* RbPb2Br5 [I4/mcm], neutral fluorine interstitial, 32-atom supercell: r²SCAN+rVV10 calculated gap between filled and empty levels 0.000 eV
* BaCaZnAs2 [Cmc21], (110) face, thickness t = 12.5 Å: PBEsol electron affinity 2.0 eV
* Cd4Zn6SeS3Te6 [Cm]: PBEsol volume 27 Å³ per atom
* HfTiPd2Ge4 [P4mm]: PBEsol volume 16 Å³ per atom
* ZrTi3V2Si6 [Pm], neutral silicon-on-titanium antisite defect (next to 8 Si and 4 Ti), 24-site supercell, all Δμ = 0 relative to the elemental phases: HSE06 (remark: doubtful: it includes the strain energy of another functional's geometry) formation energy 2.1 eV
* TiNbFe4 [P-3m1], (10-10) face, thickness t = 12.1 Å: PBEsol (remark: doubtful) work function 4.2 eV
* ZrRuAu2 [P4/mmm], neutral Au-on-Zr antisite, 32-atom cell, from the pure elements: PBEsol formation energy 3.2 eV
* 4Hc-TaSe2 [P63mc], Ti substituting for Ta (site 1 of 2), 1 in 16: vdW-DF-cx (remark: doubtful: the cells may differ in a second way, such as a distortion that only some of them made, so their differences needn't come from the stated change) density of states within about 0.4 eV of the Fermi level 0.637 states/eV per atom